HSE06 + SOC gives holes in Na2HPO3 (space group P21/c) (remark: The holes are so heavy that they may hop rather than move in bands, which the calculation assumes) a Seebeck coefficient at 600 K (doping 1e+18 per cm³) of 821 μV/K, a Seebeck coefficient at 600 K (doping 1e+19 per cm³) of 623 μV/K, a Seebeck coefficient at 600 K (doping 1e+20 per cm³) of 425 μV/K and a Seebeck coefficient at 600 K (doping 1e+21 per cm³) of 231 μV/K.
r2SCAN + SOC predicts that holes in claudetite (As2O3) (space group P21/c) has a Seebeck coefficient at 600 K (doping 1e+18 per cm³) of 766 μV/K, a Seebeck coefficient at 600 K (doping 1e+19 per cm³) of 567 μV/K, a Seebeck coefficient at 600 K (doping 1e+20 per cm³) of 370 μV/K and a Seebeck coefficient at 600 K (doping 1e+21 per cm³) of 180 μV/K.
r²SCAN gives Ga₅P₃Se₃ (space group #25) an elastic constant (C44) of 41.9 GPa, an elastic constant (C55) of 50.8 GPa and an elastic constant (C66) of 18.9 GPa.
r2SCAN + SOC gives p-type conduction in silver indium aluminum oxide (Ag₂InAlO₄) (space group #164) (remark: The undoped crystal's own electrons and holes change the coefficient by 10 μV/K or more up to 10¹⁸ per cm³ at 900 K, and the second set's often at heavier doping and lower temperature too. Those values hang on the gap, and on giving electrons and holes the same relaxation time. r2SCAN usually makes a gap too narrow. HSE06 gives these bands a gap of 2.03 eV) a Seebeck coefficient at 300 K (doping 1e+18 per cm³) of 782 μV/K, a Seebeck coefficient at 300 K (doping 1e+19 per cm³) of 583 μV/K, a Seebeck coefficient at 300 K (doping 1e+20 per cm³) of 385 μV/K and a Seebeck coefficient at 300 K (doping 1e+21 per cm³) of 187 μV/K.
r²SCAN predicts that Y₃CuGeSe₇ (space group #173) (600 K) has a lattice thermal conductivity (a) of 0.81 W/(m K), a lattice thermal conductivity (b) of 0.81 W/(m K) and a lattice thermal conductivity (c) of 0.79 W/(m K).
r²SCAN predicts that LiBaAgGeS₄ (space group #82) (300 K) has a frequency below which heat is carried (50%) of 29 cm-1 and a frequency below which heat is carried (90%) of 83 cm-1.
HSE06 + SOC gives zirconium nickel germanide (ZrNiGe) (space group #62) a undoped Seebeck coefficient (c, 300 K) of -36 μV/K, a undoped Seebeck coefficient (c, 600 K) of -75 μV/K and a undoped Seebeck coefficient (c, 900 K) of -97 μV/K.
r²SCAN gives AgCuPO4 (space group P21/c) (at 300 K) a median speed (heat carriers along the best direction) of 1.4 km/s and a median lifetime (heat carriers along the best direction) of 3.7 ps.